Compound	Space group	Method	Remark	Enthalpy of formation [eV per atom]	lab value
LaNiZn	P-62m	r²SCAN	-	-0.37	-
3R-cuprous aluminate	-	PBEsol	-	-2.12	-
Li2Ca2SbAs	Pmm2	PBE	-	-0.84	-
CaCuSe2	P4/mmm	r²SCAN	-	-1.05	-
MnZnSe2	P-3m1	PET-OMat-S (machine-learned potential)	-	-0.40	-
SnO2	C2221	PBEsol	doubtful: it includes the strain energy of another functional's geometry	-1.32	SnO2 (tetragonal, P42/mnm): formation enthalpy = -581 kJ/mol (293 K)
In2PAs	P-4m2	MACE-MPA-0+D3(BJ) (machine-learned potential)	-	-0.18	-
CoNi2Al6	P-3m1	SevenNet-0 (machine-learned potential)	-	-0.49	-
Au3In2Ag	C2/m	PBE	doubtful: it includes the strain energy of another functional's geometry	-0.05	-
TiMo2N3	P-6m2	PBE	doubtful: it includes the strain energy of another functional's geometry	-0.76	-
Mo2Co	Fm-3m	PBE	not the ground state	0.63	-
Sr2InTaO6	C2/m	LAK	doubtful: it includes the strain energy of another functional's geometry	-3.06	-